At the B2GP-PLYP-D3(BJ)//ωB97X-D3(BJ) level, the gas-phase dissociative electron attachment e⁻ + GeMe2F → GeMe2⁻ + F (remark: not checked against measurements) shows a thermochemical threshold Eth(0 K) of 3.88 eV.

At the DFT (r2SCAN) level, a Zn atom (bonded to 4 O; to 5 O without the defect; 2.16 Å from the defect) at an O vacancy holding one H (charge +1; as H on metal; the missing O was bonded to 1 Ga and 2 Zn; nearest metals Ga at 1.7 Å, Zn at 2.2 Å, Zn at 2.3 Å, Ga at 3.2 Å and Ga at 3.4 Å) in amorphous InGaZnO₄ (remark: such values missed their lab check; a learned potential made the glass) shows a ⁶⁷Zn quadrupole coupling constant (C_Q) of 14.0 MHz and a quadrupole asymmetry parameter η of 0.39.

According to ωB97M-V/C-PCM//B3LYP-D4, rupture of the silicon–oxygen bond of the low-k organosilicate model compound Si(OSiH₃)(CH₃)₂-OSiH₃ by the HF₂⁻ anion in an aqueous medium (3 further explicit waters, etchant at 1 mol/L, associative path) (remark: this method missed its lab check; the change with temperature is unreliable) has a log10 of the reaction rate per bond in 1/s from the Eyring equation at 80 °C with 1 M etchant of -1.5.

According to DD-r2SCAN, the B-B pair (B_Si–B_C) in 3C-silicon carbide (space group F4̄3m) (in its lowest form at each charge) (remark: not checked against measurements) has a P_min (q = +1, EF at VBM), lowest principal value of the elastic dipole tensor Pij (P > 0 for expansion) of -5.0 eV, an intermediate principal value of the elastic dipole tensor (positive = expansive) for charge state +1, Fermi level at the VBM of 0.7 eV and a largest eigenvalue of the defect force-dipole tensor at charge +1, with the Fermi level at the valence band edge (positive when the defect expands the lattice) of 2.6 eV.

At the DFT (r2SCAN) level, the 10 O atoms (those within 4 Å of the defect) at an O vacancy (charge +2; the missing O was bonded to 3 In; nearest metals In at 2.3 Å, In at 2.3 Å, In at 2.5 Å, In at 3.1 Å and In at 3.2 Å) in In-Ga-Zn oxide (amorphous, 10:1:1 metal atomic ratio) (remark: not checked against measurements; a learned potential made the glass; without the cell's charged background, about 0.2 eV higher per unit of positive charge) shows a mean initial-state O 1s core-level shift (CLS) in binding energy vs. the same atoms without the defect of 0.07 eV.

At the ωB97X-D3(BJ) level, the transition structure for the gas-phase conversion of MoOCl₄ and HOSiH₂OSiH₂OH into MoO(OSiH₂OSiH₂OH)Cl₃ and HCl (singlet path; path: proton relay through the neighboring OH; second reactant: a molecular model of a pair of neighbouring silanols; surface modeled: silica) shows an incipient Mo–O bond distance of 2.04 Å, a Mayer bond index for the forming Mo-O bond of 0.55, an incipient H–Cl bond distance of 1.85 Å, a Mayer bond index for the forming H-Cl bond of 0.28, an incipient H–O bond distance of 1.10 Å and a Mayer bond index for the forming H-O bond of 0.68.

According to r2SCAN+rVV10, HfO₂ in the polar orthorhombic Pca2_1 structure with Y replacing 6.25% and Ti replacing 3.12% of the cations, charge-balanced by vacancies on 1.56% of the O sites (stress-free, one quasi-random Hf29Y2TiO63 cell) (remark: not checked against measurements) has a cell length a of 5.231 Å, a cell parameter b of 5.040 Å and a unit-cell parameter c of 5.069 Å.

At the r2SCAN+rVV10 level, GeH4 adsorbed on α-quartz SiO2(0001) with 9.7 geminal silanols per nm² (coverage 0.70 per nm², intact) shows an adsorbate net charge from Bader analysis of 0.01 e and a vacuum energy level shift on adsorption of -0.04 eV.

At the HISS level, As incorporated on the Ga sublattice in wurtzite gallium(III) nitride (space group P6₃mc) (net spin 1 μB at charge +1 and 0 μB at charge 0) (remark: one charge is never the lowest (negative U); such values missed their lab check) shows a PL band width W(0 K) for hole capture by the 0 state of 0.51 eV.

At the r2SCAN ΔSCF level, a vacancy of Ge next to a vacancy of O in rutile GeO2 (space group P42/mnm) (charge -2, atom: Ge with 6 O at 1.76 to 1.99 Å, 2.7 Å from the defect) (remark: such values missed their lab check) shows a Ge 2p BE shift vs. pristine crystal of -1.42 eV, a Ge 2p initial-state CLS vs. defect-free bulk of -1.45 eV and a final-state relaxation contribution to the Ge 2p BE shift from the perfect-lattice value of 0.03 eV.

According to HSE06 on r2SCAN geometries, a Zn atom (bonded to 4 O; 3.77 Å from the defect) at interstitial H (charge +1; as a hydroxyl; nearest metals Zn at 2.5 Å, In at 2.5 Å, In at 2.7 Å, In at 2.7 Å and In at 2.8 Å) in amorphous In-Zn oxide (In:Zn = 1:2) (remark: such values missed their lab check; a learned potential made the glass) has a ⁶⁷Zn quadrupole coupling constant (C_Q) of -20.3 MHz.

According to dielectric-dependent r2SCAN hybrid on r2SCAN geometries, Ge on Si's site at the 90° Shockley partial in Si (space group Fd-3m) (Burgers vector 1/6⟨112⟩, line along ⟨110⟩, glide plane (111), core structure: glide set, with the double-period reconstruction, one defect per 15.4 Å of line) (remark: the same calculation in r2SCAN missed its lab check) has a dislocation binding energy of the defect with charge 0, positive if attractive of 0.09 eV.